[PET-OMat-S (machine-learned potential)] SnSiGe2 (P-4m2): Hill shear modulus = 35.01 GPa, VRH Young's modulus = 86.58 GPa, formation energy referenced to the F4̄3m phases of SiGe and SnGe = 47.63 meV atom⁻¹, Hill-averaged Poisson ratio = 0.237, polycrystalline longitudinal sound velocity = 4.637 km s⁻¹, shear sound speed (polycrystalline) = 2.724 km s⁻¹
[SevenNet-l3i5+D3(BJ) (machine-learned potential)] Mg2ZnO3 (P21/m): Hill shear modulus = 88.58 GPa, VRH Young's modulus = 224.6 GPa, Hill-averaged Poisson ratio = 0.268, polycrystalline longitudinal sound velocity = 7.702 km s⁻¹, shear sound speed (polycrystalline) = 4.340 km s⁻¹, elastic-constant Debye temperature TD = 677.9 K
[DFT-PBEsol] Ir2Se3 (Pbcn): Hill shear modulus = 79.66 GPa, VRH Young's modulus = 206.2 GPa, Hill-averaged Poisson ratio = 0.294
[PET-MAD-S 1.6 (machine-learned potential)] orthorhombic MoW₂Al (Imm2): Hill shear modulus = 106.5 GPa, VRH Young's modulus = 273.3 GPa, largest normal-mode wavenumber at the simulation cell's Brillouin-zone center = 346.0 cm^-1, formation energy referenced to the Immm phases of Mo₃Al and W₃Al = 11.36 meV atom⁻¹, Hill-averaged Poisson ratio = 0.283, polycrystalline longitudinal sound velocity = 5.187 km s⁻¹
[PET-OMat-S (machine-learned potential)] rhombohedral MgCdZn₃S₅ (R3m): Hill shear modulus = 25.64 GPa, VRH Young's modulus = 67.48 GPa, second-order elastic constant C11 = 96.05 GPa, second-order elastic constant C12 = 46.19 GPa, second-order elastic constant C13 = 37.72 GPa, second-order elastic constant C33 = 115.4 GPa
[DFT (r2SCAN)] tetragonal Si₂SnGe (P4̄m2): Hill shear modulus = 50.34 GPa, VRH Young's modulus = 122.8 GPa, formation energy referenced to the F4̄3m phases of SiSn and SiGe = 41.08 meV atom⁻¹, Hill-averaged Poisson ratio = 0.220, polycrystalline longitudinal sound velocity = 5.760 km s⁻¹, shear sound speed (polycrystalline) = 3.451 km s⁻¹
[MACE-MPA-0 (machine-learned potential)] rhombohedral In₂Al₅ (R3̄m): Hill shear modulus = 10.78 GPa, VRH Young's modulus = 30.31 GPa, second-order elastic constant C11 = 61.19 GPa, second-order elastic constant C12 = 43.75 GPa, second-order elastic constant C13 = 49.69 GPa, second-order elastic constant C33 = 80.82 GPa
[PET-OMat-S+D3(BJ) (machine-learned potential)] monoclinic W₃MoSe₄TeS₃ (Pm): Hill shear modulus = 37.56 GPa, VRH Young's modulus = 92.41 GPa, largest normal-mode wavenumber at the simulation cell's Brillouin-zone center = 406.3 cm^-1, formation energy referenced to the Pm phases of W₃MoSe₄Te₄ and W₃MoSe₄S₄ = 4.168 meV atom⁻¹, Hill-averaged Poisson ratio = 0.230
[MACE-MPA-0 (machine-learned potential)] Cd2ZnCuGe2O8 (Pm): Hill shear modulus = 36.77 GPa, VRH Young's modulus = 94.41 GPa, largest normal-mode wavenumber at the simulation cell's Brillouin-zone center = 604.9 cm^-1, Hill-averaged Poisson ratio = 0.284, polycrystalline longitudinal sound velocity = 4.349 km s⁻¹, shear sound speed (polycrystalline) = 2.389 km s⁻¹
[MACE-MPA-0 (machine-learned potential)] rhombohedral ScCdInO₄ (R3m): Hill shear modulus = 34.98 GPa, VRH Young's modulus = 96.17 GPa, second-order elastic constant C11 = 192.0 GPa, second-order elastic constant C12 = 119.5 GPa, second-order elastic constant C13 = 80.62 GPa, second-order elastic constant C33 = 205.3 GPa
[DFT-PBE] orthorhombic TaNbN₂ (Amm2): Hill shear modulus = 230.5 GPa, VRH Young's modulus = 561.2 GPa, Hill-averaged Poisson ratio = 0.217, polycrystalline longitudinal sound velocity = 7.451 km s⁻¹, shear sound speed (polycrystalline) = 4.478 km s⁻¹, elastic-constant Debye temperature TD = 665.1 K
[PET-OMat-S (machine-learned potential)] orthorhombic Cd₃WN₄ (Pmn2₁): Hill shear modulus = 36.80 GPa, VRH Young's modulus = 99.33 GPa, largest normal-mode wavenumber at the simulation cell's Brillouin-zone center = 859.2 cm^-1, Hill-averaged Poisson ratio = 0.350, polycrystalline longitudinal sound velocity = 4.591 km s⁻¹, shear sound speed (polycrystalline) = 2.207 km s⁻¹